First-principles data

Crystal  System  Functional  Remark  Result
OH/H2O-terminated GaN(0001), with OH on 3/4 and H2O on 1/4 of the topmost Ga atoms  reaction SiMe3(NMe2) → SiC5H15N(H)* (in which the surface's O-H bond parts, with what it took from the surface in brackets; SiMe3(NMe2) = (dimethylamino)trimethylsilane), 1.05 nm² cell, gas at 10 Pa  transition-state theory on HSE06-D3(BJ)//r²SCAN+rVV10  r2SCAN+rVV10 missed its lab check on sticking probabilities; no saddle was found; the polar slab has an unscreened field; the slab has a lower form  lg(rf / s⁻¹) per site, reverse reaction excluded, T = 250 °C 4.3
bare TiN(100)  reaction MoF6 → MoF5* + F* at a full inhibitor layer of 3-hexyne (bound by hexyne → C6H9* + ½ H2; 2.8 per nm²), 1.78 nm² cell, gas at 10 Pa  transition-state theory on rev-vdW-DF2//r²SCAN+rVV10  not checked against measurements; its electronic state is in doubt; no saddle was found; the products lie above the transition state; with estimated vibrations  lg(rf / s⁻¹) per site, reverse reaction excluded, T = 400 °C 4.1